{"compound": "wurtzite ZnO", "space_group": "P63mc", "system": "Na on Zn's site next to Na on Zn's site, charge -1, spin 1/2, about Cs symmetry, nucleus: Na with 4 O at 2.14 to 2.27 Å, part of the defect, 2.27 Å from the atom with the most spin", "method": "r²SCAN on HSE06 geometries", "remark": "the isotropic part lacks core polarization", "isotropic part of the sodium-23 hyperfine tensor [MHz]": -6.68, "axial component (A∥ − A_iso)/2 of the sodium-23 hyperfine tensor [MHz]": 1.33}